DFT results

Q: What does PBE give for KNaY4Cu2S8 [Amm2] (remark: doubtful: it includes the strain energy of another functional's geometry)?
A: The ΔH_mix relative to KY2CuS4 (Cmcm) and NaY2CuS4 (Cmcm) is 1.924 meV/atom.